{"compound": "Sc3SbIn2F14", "space_group": "Imm2", "method": "r²SCAN", "crystal density [g/cm^3]": 4.113, "average nearest-neighbor distance ⟨d_NN⟩ [Å]": 2.158, "length of lattice vector a [Å]": 6.686, "lattice parameter b [Å]": 8.307, "unit cell dimension c [Å]": 10.94, "mean bond length between the Sb site and its 7 nearest neighbours [Å]": 2.228}